Calculated properties

Ag4Hg2Ge2TeS3Se4 (space group P1)
functional: DFT-HSE06
remark: doubtful: it includes the strain energy of another functional's geometry
ΔH_mix relative to Ag2HgGeS2Se2 (C2) and Ag2HgGeTe2Se2 (C2): 10.60 meV atom⁻¹